Compound, Case, Method, Remark, Result
ML HfSe2 atop polar ML CuInP2Se6, "HfSe2(√3×√3)/polar layer(1×1), interlayer twist 30°, polar layer strained to commensurability, its Cu side at the interface, its dipole toward the interface", optB86b-vdW, not checked against measurements, valence band maximum with respect to the top-surface vacuum level -5.616 eV; vacuum-aligned CBM (top-side vacuum reference) -5.137 eV
a 5-layer stack of WSe2 in AbA CaC AbA CaC AbA stacking, "sites lettered from the bottom, anions in capitals", r²SCAN+rVV10, not checked against measurements, vacuum-aligned VBM at Γ (upper-side vacuum) -5.088 eV; contribution of layer 1 from the bottom to the valence band maximum 5 %; contribution of layer 2 from the bottom to the valence band maximum 24 %; contribution of layer 3 from the bottom to the valence band maximum 40 %; contribution of layer 4 from the bottom to the valence band maximum 24 %; contribution of layer 5 from the bottom to the valence band maximum 5 %
double-layer α-In2Se3 with an AbBcA lower layer (4-fold side down) and a BaCcB upper layer (4-fold side up), "anion positions in capital letters, lowest atomic plane first", HSE06 on r²SCAN+rVV10 geometries, "not checked against measurements; a layer's own planes slip at some shifts, so it may keep its form only by symmetry", "vacuum-aligned VBM (top-side vacuum, at fractional distance 0.30 from Γ to M) -5.498 eV; contribution of layer 1 from the bottom to the valence band maximum 54 %; contribution of layer 2 from the bottom to the valence band maximum 46 %; zone-center conduction-band minimum (CBM) measured from the upper-surface vacuum level -4.128 eV; contribution of layer 1 from the bottom to the conduction band minimum 49 %; contribution of layer 2 from the bottom to the conduction band minimum 51 %"
a 5-layer stack of MoS2 in AbA CaC AbA CaC AbA stacking, "sites lettered from the bottom, anions in capitals", DFT (LDA), not checked against measurements, valence band maximum with respect to the top-surface vacuum level -5.455 eV; vacuum-aligned CBM (top-side vacuum reference) -4.642 eV
parallel bilayer of CdI2-type PbCl2 on InSe in AbbA CaB stacking, "sites labeled bottom to top, uppercase for anions and lowercase for cations, strained to the same lattice parameter", r²SCAN+rVV10, not checked against measurements, valence band edge Ev relative to the upper vacuum level (at fractional position 0.19 along the line from Γ to K) -6.100 eV; contribution of layer 1 from the bottom to the valence band maximum 95 %; contribution of layer 2 from the bottom to the valence band maximum 5 %; zone-center conduction-band minimum (CBM) measured from the upper-surface vacuum level -4.388 eV; contribution of layer 1 from the bottom to the conduction band minimum 91 %; contribution of layer 2 from the bottom to the conduction band minimum 9 %
4-layer stack of InSe in AbbA BccB CaaC BccB stacking, "anion positions in capital letters, lowest atomic plane first", DFT (LDA), not checked against measurements, valence band maximum with respect to the top-surface vacuum level -5.538 eV; vacuum-aligned CBM (top-side vacuum reference) -4.875 eV
a 6-layer stack of WS2 in AbA BcB AbA BcB AbA BcB stacking, "sites lettered from the bottom, anions in capitals", HSE06 on r²SCAN+rVV10 geometries, not checked against measurements, vacuum-aligned VBM at Γ (upper-side vacuum) -5.528 eV; contribution of layer 1 from the bottom to the valence band maximum 4 %; contribution of layer 2 from the bottom to the valence band maximum 18 %; contribution of layer 3 from the bottom to the valence band maximum 29 %; contribution of layer 4 from the bottom to the valence band maximum 31 %; contribution of layer 5 from the bottom to the valence band maximum 16 %
single layer of NbOI2-type NbOBr2, "at -2% strain along the metal-oxygen chain axis with the other axis held, relaxed from a polar start", PBEsol with spin-orbit coupling, not checked against measurements; it has no polar well, valence band maximum relative to the vacuum above (at 0.08 of the way from X to S) -5.666 eV; zone-center conduction-band minimum (CBM) measured from the upper-surface vacuum level -4.956 eV
"vertical heterostructure of bottom MoS2 (AbA), middle WS2 (BaB) and top WS2 (AcA) monolayers", "sites labeled bottom to top, uppercase for anions and lowercase for cations, strained to the same lattice parameter", DFT (LDA), not checked against measurements, valence band maximum with respect to the top-surface vacuum level -5.438 eV; vacuum-aligned CBM (top-side vacuum reference) -4.448 eV
AbA CbC-stacked heterobilayer of Janus H-WSTe (Te-W-S from bottom to top) on MoSe2, "sites labeled bottom to top, uppercase for anions and lowercase for cations, strained to the same lattice parameter", optB86b-vdW, not checked against measurements, valence band maximum with respect to the top-surface vacuum level -5.975 eV; vacuum-aligned CBM (top-side vacuum reference) -5.296 eV
antiparallel PtSe2/HfSe2 heterobilayer with AbC AcB stacking (PtSe2 on top), "sites labeled bottom to top, uppercase for anions and lowercase for cations, strained to the same lattice parameter", rev-vdW-DF2 with spin-orbit coupling, not checked against measurements, "vacuum-aligned VBM at Γ (upper-side vacuum) -5.486 eV; contribution of layer 1 from the bottom to the valence band maximum 93 %; contribution of layer 2 from the bottom to the valence band maximum 7 %; EC(M) − E_vac,top -5.226 eV; contribution of layer 1 from the bottom to the conduction band minimum 99 %; contribution of layer 2 from the bottom to the conduction band minimum 1 %"
5-layer stack of BN in Ab Ca Ab Bc Ca stacking, "anion positions in capital letters, lowest atomic plane first", DFT (LDA), not checked against measurements, valence band maximum with respect to the top-surface vacuum level -5.738 eV; vacuum-aligned CBM (top-side vacuum reference) -1.800 eV